Task: estimate the DFT (PBEsol) result for O at the asymmetric 33.6° grain boundary (-2 -13 5)/(-3 -3 2) (Σ33) in bcc Mo (lowest arrangement found, 2.86 solute atoms per nm²) (remark: not checked against measurements).
Answer: per-solute average segregation energy vs. the ground-state site in bulk Mo, negative if bound -2.79 eV